RPBE//r2SCAN+rVV10 run on CuCl2(001) facet, ligand transfer Cl* + Zn(C2H5)2 → C2H5* + ZnCl(C2H5), which hands C2H5 to a top Cu atom (originally bonded to 4 Cl), 1.67 nm² supercell (remark: not checked against measurements; a lower magnetic state may exist; its electronic state is in doubt; the product has a lower form) finished: reaction energy from the separated reactants to the separated products = -0.22 eV, energy change on desorption of the gaseous product = -0.13 eV
RPBE ΔSCF on r2SCAN+rVV10 geometries run on O(2×1)/Mo(110) with threefold-hollow adsorption at θ_O = 0.5, O atom (bonded to H and C; donating an H bond to O) of intact adsorbed acetylacetone (enol), at a coverage of 0.89/nm² (remark: not checked against measurements; at best metastable, as a reacted form is lower) finished: core-level O 1s binding-energy shift (relative to O bonded to H and C in gaseous Hacac, after adding the adsorbate-free surface's work function) = -0.94 eV
PBEsol ΔSCF on HSE06 geometries run on HfSiO4/Si(001), Hf atom (bonded to 6 O at 1.93 to 2.31 Å; 7.0 Å into the amorphous HfSiO4 from the interface) in a stack (remark: atoms' shifts narrowly missed their lab check; one small model of the interface; a final state kept from drawing electrons into an empty level; the frozen core made Hf's shifts 21% too large in test molecules) finished: Hf 4f binding energy shift relative to the average inside the amorphous HfSiO4 = -0.58 eV, initial-state contribution to the Hf 4f core-level shift relative to the mean line inside the amorphous HfSiO4 = -0.69 eV, screening contribution to the Hf 4f binding energy shift relative to the average in the amorphous HfSiO4 interior = 0.11 eV
HSE06 on r2SCAN geometries (VASP) run on GaAs in F-43m, P on As's site at the coherent twin boundary on (111), a rotation twin, charge 0 (remark: not checked against measurements) finished: E_seg at the site nearest the fault plane, negative for binding = 0.006 eV, minimum segregation energy among sites near the fault, negative if attractive = 0.000 eV
r2SCAN+rVV10 run on single Pt atom on freestanding 1T-PtSe2 monolayer with two Se vacancies at nearest sites on opposite faces, at the first-order saddle point of the penetration path finished: perpendicular distance from the mid-plane of the sheet = 0.90 Å, Bader charge of Pt = -0.14 e, d(Pt-Pt)_min = 2.45 Å, distance of closest approach between Pt and Se atoms = 2.57 Å, energy penalty for distorting the sheet = 1.03 eV
PBE0-D3(BJ)/SMD//B3LYP-D4 with no outer waters run on aqueous conversion of [Y(C5H7O2)(H2O)6]²⁺ (dodecahedral, singlet, ligand bound by 2 carbonyl O) to [Y(C5H7O2)(H2O)7]²⁺ (tricapped trigonal prismatic, singlet, ligand bound by 2 carbonyl O), balanced by liquid water; ligand, in any protonation state: acetylacetonate (remark: not checked against measurements) finished: standard free energy change ΔG° at 25 °C = 18.2 kJ mol⁻¹
transition-state theory on optB88-vdW//r2SCAN+rVV10 run on methylated amorphous SiO2 with 2.8 Si-CH3/nm² and 1.4 OH/nm² (model of SiOCH), reaction O-H* + Hf(MeCp)2Me2 → O-Hf(MeCp)2Me* + CH4 (Hf(MeCp)2Me2 = dimethylbis(methylcyclopentadienyl)hafnium), 1.45 nm² surface unit cell, gas-phase pressure of 10 Pa (remark: not checked against measurements; one patch of a glass that a learned potential made; the slab may have a lower form) finished: −kB d ln k_des/d(1/T) of the gaseous product at 250 °C = 0.11 eV, lg(k_des/s⁻¹) for gaseous product desorption, T = 250 °C = 11.9
LAK run on Lu5Si3C in P63/mcm, r²SCAN geometry finished: (ρ₀λ)_a, constant mean free path = 52.2 ×10⁻¹⁶ Ω m², ρλ along the c axis at constant λ = 14.8 ×10⁻¹⁶ Ω m², ρ0λ from the directionally averaged conductivity in the constant-mean-free-path approximation = 28.3 ×10⁻¹⁶ Ω m²
DD-RSH-CAM run on ordered Hf0.5Zr0.5O2 in Cmmm, gold incorporated on the zirconium sublattice (Au_Zr) finished: minimum Au–O interatomic distance in charge state +1 = 1.99 Å, magnitude of the Au displacement from its lattice site for defect charge +1 = 0.00 Å, minimum Au–O interatomic distance in charge state -1 = 2.01 Å, magnitude of the Au displacement from its lattice site for defect charge -1 = 0.00 Å, minimum Au–O interatomic distance in charge state -2 = 2.17 Å, magnitude of the Au displacement from its lattice site for defect charge -2 = 0.00 Å
r2SCAN+rVV10//rev-vdW-DF2 run on dissociation of adsorbed CH3C(CH2)CH3 into adsorbed CH3C(CH)CH3 and H on W(110) (remark: not checked against measurements) finished: ΔrE for separately adsorbed species = -0.59 eV
DFT (r2SCAN) run on a-InZnO (In:Zn = 1:3), Zn atom (bonded to 4 O; 3.94 Å from the defect) at an O vacancy holding two H (charge +2; as one H on metal and a hydroxyl; the missing O was bonded to 3 In and 1 Zn; nearest metals Zn at 2.1 Å, In at 2.1 Å, In at 2.2 Å, In at 2.7 Å and Zn at 2.8 Å) (remark: such values missed their lab check; a learned potential made the glass) finished: zinc-67 quadrupolar coupling C_Q = -24.1 MHz, electric-field-gradient (EFG) asymmetry η = 0.57
ωB97X-D3(BJ) run on transition state of the gas-phase silylation Ni(CH2CHCH2)Cp + SiH4 → Ni(CH2CHCH2)(SiH3) + CpH, S = 0 pathway finished: H-C distance (forming bond) = 1.50 Å, Mayer bond order of the developing hydrogen–carbon bond = 0.40
B2GP-PLYP-D3(BJ)//ωB97X-D3(BJ) run on gas-phase dissociative ionization e⁻ + InMe2F → InMeF⁺ + CH3 + 2 e⁻ (remark: not checked against measurements) finished: 0 K thermochemical threshold energy = 9.77 eV
DFT (r2SCAN) run on a-InGaZnO (In:Ga:Zn = 10:1:1), In atom (bonded to 4 O; to 5 O without the defect; 3.04 Å from the defect) at an O vacancy (charge 0; the missing O was bonded to 4 In; nearest metals In at 2.0 Å, In at 2.0 Å, In at 2.5 Å, In at 3.0 Å and Zn at 3.4 Å) (remark: such values missed their lab check, which had only other elements; a learned potential made the glass; it may ionize in a larger cell) finished: ¹¹⁵In C_Q = -326 MHz, electric-field-gradient (EFG) asymmetry η = 0.57
PBEsol ΔSCF on r2SCAN geometries run on wurtzite GaN in P63mc, vacancy of Ga next to interstitial H, charge -2, atom: N with 1 H at 1.04 Å and 3 Ga at 1.94 to 1.95 Å, 1.0 Å from the defect (remark: such values missed their lab check) finished: N 1s core-level shift (CLS) referenced to the ideal bulk crystal = -0.17 eV
r2SCAN ΔSCF run on monoclinic ZrO2, magnesium–carbon defect pair (Mg_Zr–C_O), charge +2, on the O site with 3 Zr at 2.05 to 2.16 Å, atom: Mg with 6 O at 1.96 to 2.45 Å and 1 C at 2.35 Å, part of the defect (remark: such values missed their lab check, which had only other elements; the frozen core may make Mg's shifts 10 to 20% too large) finished: Mg 2p core-level shift with respect to Mg_Zr in the -2 charge state = 0.94 eV, initial-state component of the Mg 2p XPS chemical shift, referenced to magnesium substituting for zirconium in the -2 charge state = 1.04 eV, Mg 2p XPS shift due to final-state effects (referenced to magnesium substituting for zirconium in the -2 charge state) = -0.10 eV
DFT (PBEsol) run on rutile TiO2 with 2 Al_Ti and 1 V_O per 8-f.u. cell, most energetically favorable configuration examined, (001) film with -1% biaxial misfit strain, symmetry Cm, ideal rutile parent-cell axes a ≤ b (remark: the same calculation in r2SCAN+rVV10 missed its lab check; r2SCAN+rVV10 missed a lab check of how strain shifts anatase's soft mode; undoped rutile TiO2 comes out much too soft) finished: polar soft-mode frequency ωSM along a = 266 cm⁻¹, soft-mode frequency along the b axis = 266 cm⁻¹, ω_soft (E ∥ c) = 126 cm⁻¹, relative contribution of the soft mode to the lattice dielectric constant along a = 0.14, soft-mode share of the b-axis lattice permittivity = 0.14, proportion of the ionic dielectric response along c arising from the soft phonon = 0.28
hybrid DFT (HSE06) run on an O vacancy near the interface of amorphous Al2O3 on amorphous In3GaZn2O8, 1.3 Å into the amorphous In3GaZn2O8 from interface 1, total charge +2, reaction: H in the O vacancy + H on a nearby anion → the vacancy + H2 (remark: one path at one site in one model; not checked against measurements) finished: Ea,fwd = 1.19 eV, reverse activation energy = 0.59 eV, reaction energy = 0.61 eV
r2SCAN+rVV10 run on phosphorus-doped oxide (PSG) with 1 P per 8 Si (Si32P4O74 cell), one Xe atom (remark: not checked against measurements; the glass is a bond-switching model; in some cells counted from a lower form of the glass) finished: solution energy at the most stable site (relative to the free gas, negative if bound, median of 5 cells) = -0.19 eV, solution energy E_sol including ZPE at the lowest-energy site (vs. the free gas, negative = bound, median of 5 cells) = -0.18 eV
scalar-relativistic r2SCAN run on single gas-phase pair of neutral Ru and Re atoms, zero of energy at infinitely separated atoms, lowest electronic state obtained (remark: not checked against measurements; lacks spin-orbit coupling, which matters here) finished: interatomic potential at 1.8 Å = -1.586 eV, interatomic potential at 2 Å = -2.873 eV
ωB97X-D3(BJ) run on gaseous MoO2I2 finished: dipole moment μ = 1.74 D
RPBE ΔSCF on r2SCAN+rVV10 geometries run on clean Si-Co-Si trilayer-terminated CoSi2(111), O atom (bonded to H and C) of intact adsorbed HCOOH, at a coverage of 0.91/nm² (remark: its lab check passed, but had no case like this; at best metastable, as a reacted form is lower) finished: O 1s core-level binding energy (CLBE, Fermi-level reference, aligned to one measured peak) = 533.29 eV
DFT (r2SCAN) run on amorphous InGaZnO4 of low density (4.75 g/cm³), O atom (neighbours Ga at 1.88 Å (which has 4 O), Ga at 1.90 Å (4 O), In at 2.07 Å (4 O); 2.77 Å from the defect) at an O vacancy (charge +1; the missing O was bonded to 3 In; nearest metals In at 2.0 Å, In at 2.2 Å, In at 2.3 Å, Ga at 3.3 Å and Ga at 3.7 Å) (remark: a learned potential made the glass; this form is never the stable one in HSE06) finished: local s spin magnetization inside the PAW sphere = 0.011 electrons, atomic p spin population (PAW sphere) = 0.052 electrons
r2SCAN+rVV10 run on one H2 molecule on free-standing monolayer h-BN with a divacancy, dissociated and chemisorbed (remark: bonds of the sheet break open; one such state, which may not be the lowest) finished: center-of-mass distance from the midplane of the sheet = 0.01 Å, centre-of-mass distance from the centre of the defect measured parallel to the sheet = 0.18 Å, Bader charge of the molecule's atoms together = -0.05 e, nearest H–N distance (H in the molecule, N in the sheet) = 1.07 Å, nearest H–B distance (H in the molecule, B in the sheet) = 1.39 Å, H-H distance between the molecule's formerly bonded atoms = 2.079 Å